Calculations on NiZnAl4 (space group I4_1/amd) with DFT (r2SCAN) yield a shear modulus of 57 GPa and a Young's modulus of 144 GPa. Calculations on Ra2CrNbO6 (space group P6_3/mmc) with r2SCAN+U yield a shear modulus of 88 GPa and a Young's modulus of 219 GPa. With DFT (r2SCAN), we obtain for MgZr4O9 (space group C2/m) a shear modulus of 75 GPa and a Young's modulus of 197 GPa. Calculations on Cu6Fe2SnS8 (space group P-4m2) with DFT (r2SCAN) yield a shear modulus of 32 GPa and a Young's modulus of 85 GPa. Calculations on MnGa2 (space group P4/mmm) with DFT (r2SCAN) yield a shear modulus of 47 GPa and a Young's modulus of 116 GPa. With DFT (r2SCAN), we obtain for La4CO3 (space group Cmmm) a shear modulus of 64 GPa and a Young's modulus of 165 GPa. With DFT (r2SCAN), we obtain for Ge3Te4 (space group R-3m) a shear modulus of 4 GPa and a Young's modulus of 12 GPa. With DFT (PBEsol), we obtain for CaAl2O4 (space group P21/m) a shear modulus of 94 GPa and a Young's modulus of 236 GPa. Calculations on Li4Ni3Ti3Nb2O16 (space group P1) with r2SCAN+U yield a shear modulus of 61 GPa and a Young's modulus of 155 GPa. With DFT (r2SCAN), we obtain for V6Cr5Ru (space group Immm) a shear modulus of 71 GPa and a Young's modulus of 185 GPa. Calculations on In2GeS (space group I-42d) with r2SCAN+rVV10 yield a shear modulus of 23 GPa and a Young's modulus of 60 GPa. With r2SCAN+U, we obtain for Ca2MnSnO6 (space group P2_1/c) a shear modulus of 98 GPa and a Young's modulus of 248 GPa.